Calculated properties

crystal; symmetry; system; theory; remark; substitution energy [eV]
VIr3; I4/mmm; gold atom occupying an iridium lattice site (site 2 of 2), 1 in 24; r2SCAN+SOC; doubtful: it includes the strain energy of another functional's geometry; 1.14
Cd3Zn3S4Se2; P3m1; arsenic atom occupying a sulfur lattice site (site 1 of 4), 1 in 12; PBE; -; 2.32
BaSrNiWO6; F-43m; cesium atom occupying a barium lattice site, 1 in 4; PBEsol; doubtful; 4.79
molybdenum; -; substitutional tungsten dopant, 1 in 32; PBEsol; doubtful: it includes the strain energy of another functional's geometry; 0.02
AlGaNP; R3m; silicon atom occupying a phosphorus lattice site, 1 in 7; PBEsol+D3(BJ); doubtful: it includes the strain energy of another functional's geometry; 2.22
WGeSi; C2/m; indium atom occupying a germanium lattice site, 1 in 12; SevenNet-l3i5 (machine-learned potential); -; 1.52
ordered InGa0.5Al0.5O3; P-6m2; tin atom occupying an aluminum lattice site, 1 in 4; PBE; -; 4.59
PtPdGeSi; P21/m; gallium atom occupying a germanium lattice site, 1 in 8; PBE; doubtful: it includes the strain energy of another functional's geometry; -0.62
FeNiAs4; R-3m; cobalt atom occupying an iron lattice site, 1 in 4; PBEsol; -; -0.27
WMo2SnTe8; Pm; arsenic atom occupying a tellurium lattice site (site 8 of 8), 1 in 16; PBE+D3(BJ); -; 0.42
Al6PAs4Sb; P3m1; silicon atom occupying an arsenic lattice site (site 3 of 4), 1 in 16; PW91; doubtful: it includes the strain energy of another functional's geometry; 1.78
TiTaNbC3; P3m1; hafnium atom occupying a titanium lattice site, 1 in 4; RPBE; doubtful: it includes the strain energy of another functional's geometry; -0.01